Computed values

Within HSE06 on r2SCAN geometries, an In atom (bonded to 6 O at 2.07 to 2.42 Å) in amorphous InGaZnO4 (cooled at 3 K/ps) (defect-free, quenched sample 4) (remark: such values missed their lab check, which had only other elements; a learned potential made the glass) is found to have a quadrupole coupling C_Q of ¹¹⁵In of -268 MHz.